Computed values

[HSE06@PBE] ordered MoS1.5Se0.5, freestanding sheet: theoretical band gap = 2.1 eV
[DFT (PBEsol)] cubic MnNi6Pt (#225): lattice constant a = 7.127 Å, density = 11.05 g/cm³, mean distance to the nearest neighbour = 2.520 Å, shortest distance from Pt to its first shell of neighbours = 2.520 Å, longest distance from Pt to its first shell of neighbours = 2.520 Å
[SevenNet-l3i5 (machine-learned potential)] hexagonal BaTe3Ti (#194): volume = 31 Å³/atom
[PBE+D3(BJ)] beta-Br3Ti, +1.2% (0001) biaxial strain: strain normal to the (0001) plane = -0.166 %